Simulation summary

## ordered Mg0.25Cd0.75S0.25Te0.75 (No. 160), (11-20) slab, slab thickness = 8.9 Å
LDA results
electron affinity χ: 4.01 eV

## Ca2SnS4 (No. 55), neutral Ca monovacancy (V(Ca)), simulation box of 28 atoms
DD-PBE0 results
calculated widest gap in the density of states around E_F: 1.113 eV
calculated energy gap between occupied and unoccupied states: 0.000 eV
total magnetic moment per cell: 1.999 μB
largest atomic spin magnetic moment: 0.200 μB
experiment: undoped Ca2SnS4 (orthorhombic): band gap = 2.32 eV

## TiVGe (P4/nmm), (001) surface, 14.0 Å film
r2SCAN+D3(BJ) results
surface energy σ: 2.41 J/m²

## ordered CaRu2BSn1.5Si0.5 (No. 107)
LDA results
density of electronic states g(E) within roughly 0.4 eV on either side of the Fermi level: 0.339 states/eV per atom
energy of mixing ΔE_mix (reference states: CaRu2BSi2 and CaRu2BSn2, both in space group P4/mmm): 4.916 meV/atom

## AgPd2AuO4 (No. 10), neutral Ag antisite on the Pd site (Ag(Pd)) (6-fold site), 24-atom cell, μ_i = μ_i(pure element)
HSE06 results
remark: doubtful: it includes the strain energy of another functional's geometry
ΔE_f: 2.61 eV

## Ta6Ni7 (No. 166), (10-11) slab, slab thickness = 4.1 Å
HISS results
remark: doubtful: it includes the strain energy of another functional's geometry
surface energy σ: 2.96 J/m²

## Y3PdCu2 (P4/mmm), neutral Cu vacancy, 24-atom cell
r2SCAN results
density of electronic states g(E) within roughly 0.4 eV on either side of the Fermi level: 0.714 states/eV per atom

## CaZnTeO5 (C2/c)
HISS+SOC results
remark: doubtful
m_h* (harmonic average over directions): 1.867 m₀

## YCu2Si2 (No. 69)
MACE-MPA-0 (machine-learned potential) results
VRH shear modulus G: 67.38 GPa
Young's modulus (Voigt–Reuss–Hill average): 169.4 GPa
single-crystal elastic constant C11: 204.1 GPa
single-crystal elastic constant C12: 48.53 GPa
single-crystal elastic constant C13: 81.47 GPa
single-crystal elastic constant C33: 219.6 GPa

## chalcopyrite CdSnAs2 (No. 122)
HISS results
calculated widest gap in the density of states around E_F: 0.631 eV
calculated energy gap between occupied and unoccupied states: 0.631 eV
experiment: band gap = 0.26 eV (chalcopyrite, 298 K)

## CdIn2O4 (I41/amd), Si substituting for O, 1 in 16
PBEsol+SOC results
remark: doubtful: the moment doesn't fit the electron count, so bands are partly filled on this k-mesh
total magnetic moment per cell: 0.554 μB
largest atomic spin magnetic moment: 0.109 μB
maximum magnitude of the site-projected orbital moment: 0.003 μB

## Pd8GaTe2 (P-1), (100) surface, 8.1 Å film
r2SCAN results
calculated bandgap energy: 0.00 eV